DFT results

Within DFT (PBEsol), orthorhombic GdY3Cu2O8 [No. 38] (-2% uniaxial strain parallel to [010]) is found to have a maximum distance from O to its first-shell neighbors of 2.243 Å and an avg. transverse strain ε_T of 0.441 %.
orthorhombic Ti8SnGeN4O2 [No. 44] (-2.4% equibiaxial strain in (001)) was studied in r2SCAN meta-GGA, where its maximum distance from O to its first-shell neighbors equals 2.261 Å and its out-of-plane strain ε_⊥ for the (001) orientation equals 1.861 %.
Within r²SCAN+rVV10, orthorhombic MoO3 [No. 63] (+1% uniaxial strain parallel to [100]) is found to have a maximum distance from O to its first-shell neighbors of 1.935 Å and an avg. transverse strain ε_T of -0.150 %.
Within DFT (PBEsol), parawollastonite-type CdSiO3 (-2% uniaxial strain parallel to [010]) is found to have a maximum distance from O to its first-shell neighbors of 1.664 Å and an avg. transverse strain ε_T of 0.723 %.
orthorhombic Ge2N2O [No. 36] (+1.5% uniaxial strain parallel to [100]) was studied in HSE06 hybrid DFT, where its maximum distance from O to its first-shell neighbors equals 1.756 Å and its avg. transverse strain ε_T equals -0.312 %.
monoclinic La2AlLuO6 [No. 6] (+1% uniaxial strain parallel to [001]) was studied in DFT (PBEsol), where its maximum distance from O to its first-shell neighbors equals 2.457 Å and its avg. transverse strain ε_T equals -0.314 %.
Within HSE06+D3, C18H24N2O4 [P-1] (at 1 GPa) is found to have a maximum distance from O to its first-shell neighbors of 1.276 Å.
CuSnZn2O4 [Imm2] was studied in rev-vdW-DF2, where its maximum distance from O to its first-shell neighbors equals 2.230 Å.
Within HSE06 hybrid DFT, La2Zr2O7 [C2/m] (-3% biaxial strain in the (001) plane) is found to have a maximum distance from O to its first-shell neighbors of 2.046 Å and an out-of-plane strain ε_⊥ for the (001) orientation of 4.064 %.
KAlO2 [Pbca] was studied in r2SCAN meta-GGA, where its maximum distance from O to its first-shell neighbors equals 1.763 Å.
AlGaNb2O8 [Cm] (+1% uniaxial strain along [001]) was studied in r2SCAN meta-GGA, where its maximum distance from O to its first-shell neighbors equals 2.209 Å and its avg. transverse strain ε_T equals -0.297 %.
Within r2SCAN meta-GGA, Hf4ZrTi3O4 [Cm] (-0.8% biaxial strain in the (010) plane) is found to have a maximum distance from O to its first-shell neighbors of 2.304 Å and an out-of-plane strain ε_⊥ for the (010) orientation of 0.517 %.
monoclinic LiH3O2 [No. 12] (-1.5% equibiaxial strain in (001)) was studied in HSE06+D3, where its maximum distance from O to its first-shell neighbors equals 1.004 Å and its out-of-plane strain ε_⊥ for the (001) orientation equals 1.663 %.
monoclinic ordered Hf0.25Ti0.75O2 [No. 8] (-2% equibiaxial strain in (001)) was studied in r2SCAN meta-GGA, where its maximum distance from O to its first-shell neighbors equals 2.160 Å and its out-of-plane strain ε_⊥ for the (001) orientation equals 2.107 %.
Within r²SCAN+D3(BJ), beta-V2O5 [P21/m] (+3% uniaxial strain along [010]) is found to have a maximum distance from O to its first-shell neighbors of 1.910 Å and an avg. transverse strain ε_T of -1.382 %.
Within HSE06+D3, orthorhombic CO2 [No. 60] (under 1 GPa) is found to have a maximum distance from O to its first-shell neighbors of 1.161 Å and a ΔV/V of -10.11 %.